Calculated properties

molybdenum disulfide, primary Mo recoil, 2H form, struck atom bound to 6 sulfur atoms, supercell of 150 atoms at 0 K on the r2SCAN+rVV10 lattice, initial momentum approx. 3° off [-1010] and 38° off the direction toward a bonded neighbour, its line passing 1.5 Å from the S site 1.9 Å further on / r2SCAN molecular dynamics / maximum displacement of the primary knock-on atom after a recoil of 35.7 eV: 3.03 Å / maximum displacement of the primary knock-on atom after a recoil of 39.1 eV: 4.11 Å / maximum displacement of the primary knock-on atom after a recoil of 42.8 eV: 3.87 Å / maximum displacement of the primary knock-on atom after a recoil of 46.9 eV: 4.09 Å / maximum displacement of the primary knock-on atom after a recoil of 51.4 eV: 4.05 Å
boron nitride (F-43m), primary N recoil, PKA bonded to 4 B, 184-atom supercell, T = 0 K, recoil about 3° off [110] and 33° from the direction to a bonded neighbor, impact parameter 0.1 Å with the N atom 2.5 Å ahead / r2SCAN molecular dynamics / maximum displacement of the primary knock-on atom after a recoil of 11.9 eV: 0.83 Å / maximum displacement of the primary knock-on atom after a recoil of 17.2 eV: 1.07 Å / maximum displacement of the primary knock-on atom after a recoil of 20.6 eV: 1.25 Å / maximum displacement of the primary knock-on atom after a recoil of 24.8 eV: 1.58 Å / maximum displacement of the primary knock-on atom after a recoil of 27.1 eV: 2.28 Å / maximum displacement of the primary knock-on atom after a recoil of 29.7 eV: 2.49 Å
SiC (P63mc), recoiling C atom, 4H polytype, on one of the polytype's inequivalent sites, bonded to 4 Si, 192-atom cell at 0 K, kicked about 3° off [10-10], 59° from pointing at a bonded neighbour, on a line that passes 0.7 Å from the Si atom 3.5 Å ahead / r2SCAN molecular dynamics / maximum displacement of the primary knock-on atom after a recoil of 32.6 eV: 6.27 Å / maximum displacement of the primary knock-on atom after a recoil of 35.7 eV: 5.34 Å
InGaAs2, recoiling As atom, CuAu-ordered zinc blende structure, bonded to 2 Ga and 2 In, 144-atom cell at 0 K, kicked along [1 -0.03 0.14], 47° from pointing at a bonded neighbour, on a line that passes 1.8 Å from the Ga atom 4.5 Å ahead / r2SCAN molecular dynamics / maximum displacement of the primary knock-on atom after a recoil of 6.91 eV: 1.80 Å / maximum displacement of the primary knock-on atom after a recoil of 8.29 eV: 2.30 Å / maximum displacement of the primary knock-on atom after a recoil of 9.95 eV: 3.05 Å / maximum displacement of the primary knock-on atom after a recoil of 10.9 eV: 3.29 Å / maximum displacement of the primary knock-on atom after a recoil of 11.9 eV: 4.30 Å
GaSb (F-43m), recoiling Ga atom, bonded to 4 Sb, 144-atom cell at 0 K, kicked along [-1 -0.72 0.65], 11° from pointing at a bonded neighbour, on a line that passes 0.5 Å from the Sb atom 2.6 Å ahead / r2SCAN molecular dynamics / maximum displacement of the primary knock-on atom after a recoil of 6.91 eV: 0.89 Å / maximum displacement of the primary knock-on atom after a recoil of 8.29 eV: 0.95 Å / maximum displacement of the primary knock-on atom after a recoil of 9.95 eV: 1.01 Å / maximum displacement of the primary knock-on atom after a recoil of 11.9 eV: 2.81 Å / maximum displacement of the primary knock-on atom after a recoil of 17.2 eV: 4.50 Å